We ran PBEsol ΔSCF on r²SCAN+rVV10 geometries on an F atom (bonded to B, and to Hf of the surface; one of 2 alike) of intact adsorbed BF3 on surface-fluorinated monoclinic HfO₂(001) bearing 7.6 bridging fluorine atoms per square nanometer (coverage 0.95 per nm²) (remark: its lab check passed, but had no case like this; one of several forms of this termination; the surface is metastable, as it has a lower form) and found that its F 1s binding energy (referenced to the vacuum level of the adsorbate-free surface, calibrated to one measured line) is 692.02 eV.